First-principles data

r2SCAN on r2SCAN+rVV10 geometries gives a surface Pt atom (bonded to 9 Pt, and to Cl of the adsorbate; level with the adsorbate-free surface's top heavy atom; one of 6 alike) beside the adsorbed product of the step SiH2Cl* → SiH2* + Cl* (earlier: SiH2Cl2 dissociates at its bond to Cl) on bare Pt(111) slab (0.94 nm⁻² coverage) (remark: the program warned about the relaxation's electronic state; the product may have lower forms) a ground-state QTAIM charge of Pt of 0.06 e, a Pt Bader charge (core-hole state, incl. hole charge) of 0.10 e and a max–min spread in initial-state Pt 4f7/2 chemical shifts among like atoms of 0.11 eV.